{"compound": "GeMnRuTa", "space_group": "F-43m", "method": "r2SCAN", "average Bader volume of Ta [Å^3]": 12.9, "average Bader volume of Mn [Å^3]": 11.7, "average Bader volume of Ru [Å^3]": 16.6, "average Bader volume of Ge [Å^3]": 13.9}
{"compound": "MgIn2IrO6", "space_group": "R3", "method": "r²SCAN shifted to the HSE06 gap", "refractive index perpendicular to the c axis at 589 nm": 1.90, "refractive index at 589 nm for light polarized along c": 2.59}
{"compound": "CuLa2Zn7", "space_group": "P-4m2", "method": "r2SCAN", "CIELAB lightness L*": 82, "redness (a*)": 1, "CIELAB b*": 1, "chroma (C*ab)": 1}
{"compound": "Ti3RuPd4", "space_group": "P4/mmm", "method": "r2SCAN", "Fermi-level DOS projected onto Ti 3d orbitals (per eV per Ti atom)": 0.66, "Fermi-level DOS projected onto Ru 4d orbitals (per eV per Ru atom)": 0.17, "Fermi-level DOS projected onto Pd 4d orbitals (per eV per Pd atom)": 0.15}
{"compound": "Cs4Np3S8Y", "space_group": "R-3m", "method": "r²SCAN+rVV10", "electron effective mass m* [m_e]": 0.45}
{"compound": "MoRu3", "space_group": "Pmm2", "method": "r2SCAN", "Im ε_inter at ħω = 3 eV": 32, "Im ε_inter at ħω = 5 eV": 12}
{"compound": "B6CeCr2", "space_group": "Immm", "method": "r2SCAN", "average Bader volume of Ce [Å^3]": 16.6, "average Bader volume of Cr [Å^3]": 8.6, "average Bader volume of B [Å^3]": 8.2}
{"compound": "Gd2Mg3Ni2", "space_group": "Cmmm", "method": "r2SCAN", "stiffness coefficient c44 [GPa]": 29.0, "stiffness coefficient c55 [GPa]": 36.9, "stiffness coefficient c66 [GPa]": 42.2}
{"compound": "alpha-CN2Sr", "space_group": "Pnma", "method": "r²SCAN shifted to the HSE06 gap", "photon energy at which the direct absorption coefficient reaches 1 μm⁻¹ [eV]": 5.74, "calculated absorption threshold measured from the band-gap energy [eV]": 0.90, "photon energy at which the direct absorption coefficient reaches 10 μm⁻¹ [eV]": 6.04, "optical absorption coefficient for vertical transitions at a wavelength of 589 nm [per μm]": 0.00, "limiting efficiency of a 0.5-micrometre-thick solar cell based on the direct absorption spectrum [%]": 0.0}
{"compound": "MgSrZn", "space_group": "P-62m", "method": "r2SCAN", "volume per atom [Å³/atom]": 28}
{"compound": "LaPd2", "space_group": "Cmcm", "method": "r2SCAN", "volume per atom [Å³/atom]": 21}
{"compound": "Na2CdThS4", "space_group": "P2/m", "method": "r2SCAN", "electron effective mass m* [m_e]": 1.00}